According to RPBE//rev-vdW-DF2, CH3CHC_ads → CH2CHC_ads + H_ads on silicon-terminated NiSi2(111) (remark: not checked against measurements) has a reaction energy (each species adsorbed separately) of 0.13 eV. At the r2SCAN+rVV10 level, the reaction P-O + HF → P-F + H-O of one molecule with one P-O bond in borophosphosilicate glass (Si28B6P4O75, B:P:Si = 3:2:14) (avg. over 3 typical bond sites) (remark: this method missed its lab check on reaction energies; the glass is a bond-switching model) shows a reaction energy (from the free gas and the empty glass, negative if favourable) of -0.12 eV. According to r2SCAN+rVV10, the reaction MoF6 → MoF4* + F* + F* (in which further bonds part too) on clean TiC(100) surface (slab cell with a surface area of 1.21 nm²) (remark: not checked against measurements; other bonds change too) has a reaction energy (from the separated reactants to the adsorbed products, with the surface annealed) of -3.99 eV. At the rev-vdW-DF2//r2SCAN+rVV10 level, the reaction [C4H9S]* + MoO2Cl2 → Cl* + [C4H9S]MoO2Cl at a full inhibitor layer of butanethiol (bound by BuSH + OH* → C4H9S* + H2O; 5.2 per nm²), less one molecule per cell, on amorphous InGaZnO4 surface with an OH density of 6.9 nm⁻² (slab cell with a surface area of 1.16 nm²) (remark: not checked against measurements; one patch of a glass that a learned potential made; the slab has a lower form) shows a reaction energy (from the separated reactants to the adsorbed products) of -0.60 eV. At the RPBE//rev-vdW-DF2 level, the reaction Ti(N(CH3)2)2Cl2* + H* → Ti(N(CH3)2)Cl2* + HN(CH3)2* on Si-terminated C54-TiSi2(111) (remark: this method puts whole depositions too far uphill) shows a reaction energy (each species adsorbed separately) of -0.29 eV. At the rev-vdW-DF2 level, the reaction Mo(N(CH3)2)4* → Mo(CH3NCH2)(N(CH3)2)3* + H* on Mo/N-terminated β-Mo2N(001) (remark: this method puts whole depositions too far uphill) shows a reaction energy (each species adsorbed separately) of -0.61 eV. At the RPBE//rev-vdW-DF2 level, the reaction CH3N(C)CH2* → CH3NC* + CH2* on Mo(110) (remark: not checked against measurements) shows a reaction energy (each species adsorbed separately) of -0.89 eV. According to r2SCAN+rVV10//rev-vdW-DF2, Al–ligand bond cleavage on Al-terminated Al3Ta(110) (Al(CH3CH(CH2)CH3)I* → AlI* + CH3CH(CH2)CH3*) (remark: this method puts whole depositions too far uphill; the surface itself rearranges) has a reaction energy (each species adsorbed separately) of 0.76 eV.